Computed values

1. 4H-SiC, defect pair of a carbon vacancy and substitutional boron on the silicon site, 4H host, complex of charge -1 spanning the C site (4 Si atoms 1.88–1.90 Å away) and the Si site (4 C atoms 1.88–1.89 Å away): DFT-r2SCAN (remark: such values missed their lab check; the frozen core may make Si's shifts 10 to 20% too large) Si 2p XPS binding energy shift from the pristine host (initial-state approximation, one atom 2.3 Å away from the defect center) -0.14 eV, initial-state ΔE_B(Si 2p), defective minus perfect crystal, for a single atom 2.5 Å from the defect centre (lower signed value of 2 site types there) -1.11 eV, initial-state Si 2p core-level binding energy shift relative to the pristine crystal for an atom 2.5 Å from the defect center (higher value of 2 inequivalent site types at that distance) -0.58 eV, mean Si 2p BE shift vs. defect-free bulk in the initial-state approximation (2 atoms 3.1 Å from the defect centre, lower-valued of 2 groups at this distance) -0.34 eV, initial-state Si 2p core-level binding energy shift relative to the pristine crystal for an atom 3.1 Å from the defect center (higher value of 2 inequivalent site types at that distance) -0.31 eV, initial-state contribution to the Si 2p XPS binding-energy shift from the pristine crystal, averaged over 3 atoms 3.7 Å from the defect centre -0.16 eV
2. low-density amorphous structure of InGaZnO4 at 5.53 grams per cubic centimetre, O atom (bonded to 1 In and 2 Ga at 1.83 to 2.23 Å), quenched, defect-free, sample ID 8: HSE06 on r2SCAN geometries (remark: such values missed their lab check; a learned potential made the glass) ¹⁷O C_Q 5.93 MHz
3. methylated amorphous SiO2 (a model of SiOCH), with 2.8 Si-CH3 and 1.4 OH per nm², carrying the product of O-H* + Mo(NtBu)2(NMe2)2 → O-Mo(NtBu)2(NMe2)* + HNMe2, reaction Mo(NtBu)2(NMe2)* + H2 → MoH(NtBu)(NHtBu)(NMe2)*, 10 Pa gas pressure, 1.45 nm² cell: transition-state theory on r2SCAN+rVV10 (remark: not checked against measurements; one patch of a glass that a learned potential made; the reference surface relaxed to a lower form; the slab may have a lower form; with estimated vibrations) log10 of the attempt frequency for reaction from the adsorbed state in s⁻¹ at 250 °C 10.5, log10(k/s⁻¹) from the adsorbed state at 250 °C -3.3
4. vacuum-separated HfO2 (100) slab containing 6 cation layers and constructed from the monoclinic structure (space group P21/c), Cl substituted for O at 2 Cl per O, 1 O replaced per 27 Å² on each face: r2SCAN+rVV10 (remark: not checked against measurements) tensile surface stress along the 5.18 Å in-plane lattice vector (compression negative) 0.40 N/m, surface stress f_⊥ (perpendicular to the 5.18 Å cell edge, positive for tension) -1.51 N/m, shear surface stress abs(f_12) (axis 1 along the 5.18 Å lattice vector) 0.59 N/m
5. amorphous In-Ga-Zn-O (In:Ga:Zn = 1:3:2), O atom (bonded to 1 In and 2 Ga; 3.95 Å from the defect) at interstitial H (charge +1; as a hydroxyl; nearest metals Ga at 2.5 Å, Ga at 2.6 Å, In at 2.9 Å, In at 3.3 Å and Zn at 3.5 Å): DFT-r2SCAN (remark: not checked against measurements; a learned potential made the glass; without the cell's charged background, about 0.2 eV higher per unit of positive charge; with the core hole its sign may differ) O 1s BE shift (initial state only) vs. mean O BE of the defect-free film -0.11 eV, initial-state O 1s core-level binding energy shift relative to the same atom in the defect-free structure 0.12 eV
6. C2H4 adspecies on the Al termination of Al3Ti(110): optB88-vdW//rev-vdW-DF2 (remark: the same calculation in rev-vdW-DF2 missed its lab check on binding energies) Gibbs adsorption energy within the harmonic approximation at 200 °C and 10 Pa 0.71 eV, Gibbs adsorption energy within the harmonic approximation at 300 °C and 10 Pa 0.97 eV, Gibbs adsorption energy within the harmonic approximation at 400 °C and 10 Pa 1.22 eV
7. one Rh adatom on O/W(110) (θ_O = 0.5 ML, 2×1 order, O in threefold hollows): r2SCAN+rVV10 (remark: this method missed its lab check on barriers; the adatom is metastable, as it's lower once it enters or rearranges the surface) activation energy for adatom hopping along the easiest direction 1.024 eV, activation energy for surface diffusion by hopping, second-lowest-barrier direction 1.730 eV
8. CCHCHCO* dissociation to CCHCHC* + O* at the (211) surface of rhodium: rev-vdW-DF2 (remark: not checked against measurements) energy of reaction with all species adsorbed separately -0.19 eV
9. beta-MoSi2, substitutional iodine on the silicon site: DFT-r2SCAN (remark: this charge state isn't settled; may be far off, from a poor partition) net atomic charge of I from Bader analysis, defect charge state +3 -0.37 e, net atomic charge of I from Bader analysis, defect charge state -1 -0.34 e
10. hydroxylated monoclinic ZrO2(-111) with 4.5 bridging OH nm⁻², HfI4 adsorbed, lateral cell area: 1.33 nm²: HSE06-D3(BJ)//r2SCAN+rVV10 (remark: not checked against measurements; includes a rearrangement of the surface) molecular adsorption energy (negative if bound) -4.13 eV
11. the gas-phase ion-pair formation e⁻ + TiHF2 → TiHF⁺ + F⁻ + e⁻: r2SCAN-D4//ωB97X-D3(BJ) (remark: not checked against measurements) thermochemical onset at 0 K 10.82 eV
12. Cu (#225), freestanding 1.86-nm-thick (111)-oriented thin film, 9 monolayers: DFT-r2SCAN relaxed interlayer distance between layers 1 and 2 from the top 2.050 Å, relaxed interlayer distance between layers 2 and 3 from the top 2.061 Å, relaxed interlayer distance between layers 3 and 4 from the top 2.067 Å
13. RuAl (Pm-3m), free-standing 1.12 nm thick (111) film, 13 atomic layers, both faces Al-terminated, 300 K, current along [10-1]: RPBE on rescaled r2SCAN geometries (remark: not checked against measurements) G_ball/W 10.6 G₀/nm, area-normalized ballistic conductance 0.726 ×10¹⁵ S/m², Sharvin conductance per unit area relative to the bulk value 0.547, CRTA conductivity divided by the bulk value at identical τ 0.232
14. Pt(PF3)3⁺ → PF3⁺ + Pt(PF3)2 (gas phase): ωB97M-V//ωB97X-D3(BJ) (remark: not checked against measurements) energy of dissociation at 0 K 4.36 eV
15. the reaction Me-amd* + NH3* → HMe-amd* + NH2* on Ni(111), HMe-amd: N,N'-dimethylacetamidine, Me-amd: N,N'-dimethylacetamidinate: harmonic transition-state theory on rev-vdW-DF2 (remark: this method missed its lab check on barriers) log10 of the forward rate constant in s⁻¹ at 200 °C, per site at unit coverages 3.6, log10 of the forward rate constant in s⁻¹ at 300 °C, per site at unit coverages 4.8, log10 of the forward rate constant in s⁻¹ at 400 °C, per site at unit coverages 5.6, log10(k_rev/s⁻¹) at 300 °C, per site at unit coverages 9.7
16. gas-phase ligand-exchange reaction BF3 + BCl3 → BClF2 + BCl2F: CCSD(T)//ωB97X-D3(BJ) (remark: not checked against measurements) TS enthalpy at 298 K relative to separated reactants (singlet pathway, step 2 of 2) 66.8 kJ/mol